First-principles data

r2SCAN+rVV10 gives a C atom (in CHF2; bonded to H and 2 F, and to C of the surface) of reacted CF2 (turned into CHF2 (with H from the slab, on C)) on trimethylsilylated α-cristobalite SiO2(101) (2.4 OSiMe3/nm², 2.4 OH/nm²) (coverage 0.61 per nm²) (remark: one of several forms of this termination; other products may be lower) a C–H bond length of 1.09 Å, a shortest C–F bond of 1.37 Å, a largest bond length d(C–F) of 1.39 Å, a C–C bond length to the surface of 1.50 Å and a z coordinate relative to the highest non-hydrogen atom of the slab without adsorbate of -0.4 Å.